{"formula": "RaEuBr₄", "sg": "C2/c, #15", "xc": "r2SCAN+rVV10", "calculated E_g [eV]": 0.62}
{"formula": "FrCuCoS₂", "sg": "I4̄m2, #119", "xc": "HSE", "calculated E_g [eV]": 2.15}